hcp Ru(0001) / melt-quenched Ti$_{2}$ON (thickness ≈ 10 Å) / hcp Ru(0001) trilayer, lowest-energy structure of 3 small-cell samples, stack written from bottom to top, close-packed directions parallel
functional: r2SCAN
remark: a learned potential made the glass; the film is partly ordered
Bader charge transfer per unit area, bottom Ru (positive when this Ru donates electrons): -5.1 e/nm²
σ$_{Bader}$(Ti$_{2}$ON): 10.7 e/nm²
upper ruthenium net Bader charge per unit area: -5.6 e/nm²

alpha-quartz SiO$_{2}$ (space group P3$_{2}$21, no. 154), Zr–N complex ($\mathrm{Zr_{Si}}$–$\mathrm{N_{O}}$), C1-symmetric defect with net charge +1
functional: r2SCAN
remark: the structure may be metastable in r2SCAN
nitrogen–oxygen bond distance in the defect center: 1.467 angstrom
net μ$_{spin}$: 0 μ_B

Ta/N co-doped o-HfO$_{2}$ (nonpolar Pbcn, Ta on 6.25% of cation sites, N on 3.12% of anion sites), fully relaxed Hf$_{30}$Ta$_{2}$O$_{62}$N$_{2}$ supercell, one special quasi-random structure
functional: r2SCAN
remark: not checked against measurements
shortest pseudocubic lattice parameter: 4.898 angstrom
second-longest pseudocubic lattice parameter: 5.212 angstrom
largest pseudocubic lattice parameter: 5.739 angstrom

vapor-phase elimination of atomic F from C$_{2}$F$_{5}$Cl to give CF$_{3}$CFCl, parent molecule: chloropentafluoroethane
functional: r²SCAN-D4//ωB97X-D3(BJ)
remark: not checked against measurements
dissociation energy at 0 K: 4.81 eV

gaseous HfCp2(OH)2, name: bis(cyclopentadienyl)dihydroxohafnium
functional: ωB97X-D3(BJ)
zero-point vibrational energy: 5.351 eV

bare TiN(100), F atom (bonded to C) of intact adsorbed CF3COOH, coverage 0.86 per nm²
functional: r²SCAN ΔSCF on r²SCAN+rVV10 geometries
remark: its lab check passed, but had no case like this; at best metastable, as a reacted form is lower; the hole is probably overscreened in this small cell
F 1s BE (vs. E$_{F}$, one-point calibration to experiment): 689.65 eV

bare Mo(110) slab, Cl atom (in Cl2Ti; bonded to Ti, and to Mo of the surface; one of 2 alike) of reacted TiCl4 (split into Cl2Ti (on Mo) and 2 × Cl (on Mo)), adsorbate coverage of 0.89 per nm²
functional: PBEsol ΔSCF on r²SCAN+rVV10 geometries
remark: not checked against measurements; other products may be lower
Cl 2p3/2 core-electron binding energy shift (ΔCEBE) relative to Cl bound to Ti in an isolated TiCl$_{4}$ molecule once the adsorbate-free substrate's work function is added: -2.29 eV

bare ruthenium (0001) substrate, band of the C-H stretch of CH3 bonded to Ru and Si (the 3rd highest in wavenumber of 3 such; one mode per cell) at the reacting site before the step Cl* + SiMe3* → SiMe3Cl (earlier: SiMe3Cl dissociates at its bond to Cl), computational cell 1.0 nm² in area
functional: rev-vdW-DF2
remark: not checked against measurements
out-of-plane IR intensity per cell: 0.1 km/mol